DFT results

v2-sregTM predicts that the Ta2Mo5(0001) surface (No. 166) (6.4 Å thin film) has an electron work function of 4.1 eV.
PBEsol predicts that iron incorporated on the niobium sublattice (Fe(Nb)) (site 2 of 2) in HfNb2Si2C5 (No. 8) (on 1 of 6 sublattice sites) has a lattice constant a of 5.635 Å, a unit-cell parameter b of 3.254 Å, a unit cell dimension c of 13.88 Å, an average bond length at the dopant site (4 nearest neighbors) of 1.985 Å and a ΔV_atom/V_atom of -1.791 %.
PBEsol predicts that the ordered Ga0.7Al0.3(100) surface (No. 12) (7.4 Å thin film) has an electron work function of 4.2 eV.
HSE06 gives the (100) surface of BaAu2GaAl (P4/nmm) (4.6 Å film) a computed band-gap energy of 0.0 eV.
evGW@r²SCAN predicts that SrO2 (No. 63) has a computed largest energy gap near the Fermi level of 6.224 eV and a computed HOMO-LUMO energy gap ΔE_HL of 6.224 eV.
r2SCAN predicts that a neutral manganese monovacancy (V(Mn)) in a sheet of MnS2 (36 atoms per supercell) has an electron work function of 6.2 eV.
r2SCAN predicts that the (100) surface of Ca4BiTe2Br (I4/mmm) (12.5 Å film) has an E_vac − E_CBM of 2.6 eV.
PBEsol predicts that Ti4IrAu (No. 123) has a formation energy of -0.5 eV/atom.
OFR2 gives a neutral titanium monovacancy (V(Ti)) in Ti2Al5 (No. 139) (35 atoms per supercell) an electronic DOS in a window of about ±0.4 eV centered on the Fermi energy of 0.656 states/eV per atom.
PBEsol predicts that neutral antisite carbon on the silicon sublattice (C(Si)) (site 1 of 3) in Hf2WSi3C6 (No. 156) (36-atom host supercell, chemical potentials taken from the elemental phases) has a ΔE_f of 4.6 eV.
PBEsol gives SrAl2As2 (No. 194) a formation energy of -0.7 eV/atom.
SevenNet-l3i5 (machine-learned potential) predicts that Mg5Zn7Ge6O24 (No. 1) has a formation energy of -1.9 eV/atom.